Computed values

## decomposition of adsorbed Al(N(CH3)2)F2 to surface-bound Al(N(CH3)2)F and one F adatom on the Al-terminated (100) surface of RuAl
r2SCAN+rVV10//rev-vdW-DF2 results
remark: this method puts whole depositions too far uphill
reaction energy for separately adsorbed reactants and products: 1.01 eV

## amorphous In-Ga-Zn oxide (In:Ga:Zn = 4:1:1), In atom (bonded to 5 O; 2.79 Å from the defect) at interstitial H (charge -1; as a hydroxyl; nearest metals In at 2.4 Å, Zn at 2.6 Å, In at 2.8 Å, In at 2.8 Å and In at 3.1 Å)
r²SCAN results
remark: such values missed their lab check, which had only other elements; a learned potential made the glass; metals trap two of the electrons, and in HSE06 such forms are almost never as stable as charge +1; includes a lasting rearrangement of the glass
¹¹⁵In C_Q: -175 MHz
asymmetry parameter of the nuclear quadrupole interaction: 0.81

## CO* on the N-terminated ε-TaN(10-11) surface
optB88-vdW//rev-vdW-DF2 results
remark: the same calculation in rev-vdW-DF2 missed its lab check
adsorption energy (negative values indicate binding): -1.94 eV
ΔEf (vs. CH4(g), H2O(g), H2(g)): 0.70 eV

## fluorinated wurtzite ZnO(10-10), with 11.9 F per nm², reaction Zn(OCH3)* + F* + CH3OH(g) → Zn(OCH3)2* + HF(g) at a top Zn atom (originally bonded to 4 F and 1 O), 1.34 nm² cell
rev-vdW-DF2//r2SCAN+rVV10 results
remark: not checked against measurements; the surface is metastable, as it has a lower form
ΔE_uptake of the ligand: 0.10 eV

## h-BN [P63/mmc], vacancy of B, at the measured lattice, charge -2, spin 1/2, about Cs symmetry, nucleus: N with 3 B at 1.44 to 1.49 Å, 2.47 Å from the atom with the most spin, mean of 2 alike
r2SCAN on HSE06 geometries results
remark: in a test radical the isotropic part was over 25% off the all-electron value
isotropic part of the nitrogen-14 hyperfine tensor: 9.57 MHz
dipolar hyperfine coupling T of ¹⁴N (A∥ = A_iso + 2T): 1.43 MHz

## amorphous Al2O3 with 7.2 OH per nm², MoO2Cl2 adsorbed on a full inhibitor layer of methanesulfonic acid (bound by MeSO3H + OH* → CH3SO3* + H2O; 3.6 per nm²), 1.11 nm² cell
HSE06-D3(BJ)//r2SCAN+rVV10 results
remark: not checked against measurements; one patch of a glass that a learned potential made; the slab has a lower form
adsorption energy of the intact molecule, negative when bound: -1.04 eV

## amorphous SiCN:H with a hydrogen content of 21 at.% (simulation cell Si46N32C26H28), reaction Si-C + H2O → Si-OH + H-C of one molecule with one Si-C bond, at one 1.92 Å Si–C linkage selected for a low-energy saddle point, target Si bonded to 2 N and 2 C, leaving C to 1 H and 3 Si, with Si–C–X angles of 84°, 111° and 113°
rev-vdW-DF2 on r2SCAN+rVV10 geometries results
remark: not checked against measurements; the glass is a bond-switching model; this glass's gap and easiest reactions may be those of defects; counted from a lower form of the glass
energy of the molecular precursor state relative to the gas-phase molecule plus the empty glass: 0.14 eV

## bare Mo(110), reaction [C4H9S]* + Mo(cht)(CO)3 → [C4H9S]Mo(cht)(CO)2* + CO (Mo(cht)(CO)3 = tricarbonyl(cycloheptatriene)molybdenum) at a full inhibitor layer of butanethiol (bound by BuSH → C4H9S* + ½ H2; 5.9 per nm²), less one molecule per cell,, 1.54 nm² cell, gas at 10 Pa
transition-state theory on r2SCAN+rVV10 results
remark: not checked against measurements; a structure isn't fully relaxed; from a constrained structure, not a true saddle; the final products' energy is unknown; with estimated vibrations
log10 of the net turnover frequency in s⁻¹ at 150 °C, neglecting competing reactions: -51.3
log10 of the net turnover frequency in s⁻¹ at 250 °C, neglecting competing reactions: -42.2
log10 of the net turnover frequency in s⁻¹ at 350 °C, neglecting competing reactions: -36.0

## antipolar orthorhombic (Pbca) ZrO2 with In on 12.5% of the cation sites and Nb on 12.5% of the cation sites, stress-free, one quasi-random Zr24In4Nb4O64 cell
r2SCAN+rVV10 results
remark: not checked against measurements
energy difference from the polar Pca2_1 phase, E − E(Pca2_1): -11.8 meV per formula unit

## slab model of the orthorhombic Pca21 HfO2 (101) surface (free-standing, 10 cation layers), polar axis: c, adsorbates: none
PBEsol in Quantum ESPRESSO on r2SCAN+rVV10 geometries results
remark: not checked against measurements; includes the effect of the field from its faces' net charge; it may have no barrier to the lower form; only metastable
surface excess energy per unit area relative to the parent crystal, averaged over both sides: 2.043 J m-2

## W(110) clean surface, reaction HfCl4 → HfCl3* + Cl* (dissociative adsorption), 1.13 nm² simulation cell
transition-state theory on rev-vdW-DF2//r2SCAN+rVV10 results
remark: r2SCAN+rVV10 missed its lab check on barriers; a lower path may exist
log₁₀ of the first-order rate constant for reaction from the adsorbed state, in s⁻¹, at 100 °C: 11.0
log₁₀ of the first-order rate constant for reaction from the adsorbed state, in s⁻¹, at 200 °C: 11.3
log₁₀ of the first-order rate constant for reaction from the adsorbed state, in s⁻¹, at 300 °C: 11.5
log₁₀ of the first-order rate constant for reaction from the adsorbed state, in s⁻¹, at 400 °C: 11.6

## a-InGaZnO4 cooled at a rate of 3 × 10¹² K/s, O atom (bonded to 1 In and 2 Ga; 3.16 Å from the defect) at an O vacancy (charge +2; the missing O was bonded to 1 In, 1 Ga and 1 Zn; nearest metals Ga at 2.2 Å, In at 2.3 Å, Zn at 2.3 Å, Zn at 2.7 Å and Zn at 3.2 Å)
r²SCAN results
remark: not checked against measurements; a learned potential made the glass; without the cell's charged background, about 0.2 eV higher per unit of positive charge; with the core hole its sign may differ
O 1s binding energy shift in the initial-state approximation, relative to the O mean in the pristine film: -0.09 eV
O 1s binding energy shift in the initial-state approximation, relative to the same atom without the defect: 0.14 eV